First-principles data

FeTi2 (space group I4/mmm, no. 139), (110) surface plane, 8.3 Å thick film by HSE12 -> computed band gap 0.00 eV
AgPdSr2, (110)-oriented slab, ca. 13 Å thick, outermost silver exchanged for copper by GAM -> computed band gap 0.00 eV
InAgAu (space group I4mm, no. 107), (110) surface plane, 15.2 Å thick film by optB86b-vdW -> computed band gap 0.00 eV
Ga3Mg (space group Pm-3m, no. 221), (111) surface plane, 11.9 Å thick film by hybrid DFT (HSE06) -> computed band gap 0.00 eV
Mo4W5, (100)-oriented slab, ca. 9 Å thick, outermost tungsten exchanged for ruthenium by hybrid DFT (HSE06) -> computed band gap 0.00 eV
CoLa2Si (space group R3m, no. 160) by DFT (PBEsol) -> computed band gap 0.00 eV
Si3C (space group Cmcm, no. 63), (001) surface plane, 5.0 Å thick film by hybrid DFT (HSE06) -> computed band gap 0.00 eV
Al2BaTe4 (space group P4/nbm, no. 125), (100) surface plane, 16.9 Å thick film by HISS -> computed band gap 2.86 eV
SiGeC3 (space group Cm) by optB86b-vdW -> computed band gap 0.38 eV
Au3BaGe (space group P4/nmm, no. 129) by r2SCAN+D3(BJ) -> computed band gap 0.00 eV
MgCd2Cu (space group Fmmm) by DFT (LDA) -> computed band gap 0.00 eV
ordered Mg0.4Cd0.4Zn0.2S (space group Imm2, no. 44), (100) surface plane, 4.0 Å thick film by HSE12s+SOC -> computed band gap 3.64 eV
InCdRbCl6 (space group P312, no. 149) by HISS -> computed band gap 5.70 eV
RuLiO3 (space group Pnma, no. 62) by hybrid DFT (HSE06) -> computed band gap 0.00 eV
Al3CoNb2, (10-10)-oriented slab, thickness ≈ 13 Å, indices referred to the ordered cell, Ru substituted for the outermost Al by hybrid DFT (HSE06) -> computed band gap 0.00 eV
SrY4Se5 (space group C2/m), (100) surface, 11.8 Å film by HSEsol -> computed band gap 0.00 eV
Al3AgNiPt (space group P3m1, no. 156) by hybrid DFT (HSE06) -> computed band gap 0.00 eV
PtHf2Se4Te2 (space group Cm, no. 8), 2D sheet, 1L by rVV10 -> computed band gap 0.17 eV
MgK2H3F (space group Immm, no. 71) by DFT (PBEsol) -> computed band gap 3.42 eV
Y4CuZn2Ga (space group R-3m) by HSE03 -> computed band gap 0.00 eV
InSbSe2 (space group R-3m), (11-20) surface, 6.2 Å film by TASK -> computed band gap 0.00 eV
W3V (space group Fm-3m, no. 225), (110) surface plane, 8.8 Å thick film by hybrid DFT (HSE06) -> computed band gap 0.00 eV
CdPb3SSe3 (space group Cm, no. 8), (010) surface plane, 8.4 Å thick film by HISS -> computed band gap 2.34 eV
monoclinic FeAsO4 (space group P21/c, no. 14), (001) surface plane, 11.0 Å thick film by HISS (remark: not the ground state) -> computed band gap 1.56 eV
SnInI3 (space group C2/m, no. 12), (110) surface plane, 4.3 Å thick film by DFT (r2SCAN) -> computed band gap 2.70 eV
WV2TiN2 (space group Imm2, no. 44), (100) surface plane, 7.9 Å thick film by HSE12 -> computed band gap 0.00 eV
PdF4 (space group Cmce, no. 64), 2D sheet, 3-layer by HSE06+D3(BJ) (remark: doubtful) -> computed band gap 0.87 eV
Fe13Ge3 (space group Pm-3m, no. 221) by SCAN+rVV10 -> computed band gap 0.00 eV
Al5Ni4Ru (space group C2/m, no. 12) by DFT (PBEsol) -> computed band gap 0.00 eV
NbLaCa2O6 (space group C2/m, no. 12) by hybrid DFT (HSE06) -> computed band gap 4.54 eV
Ga2AgAsSe2 (space group I-4m2, no. 119), (100) surface plane, 10.0 Å thick film by vdW-DF3-opt2 -> computed band gap 0.00 eV
ScZnSn (space group Pnma), (100) surface, 13.3 Å film by DFT (PBEsol) -> computed band gap 0.00 eV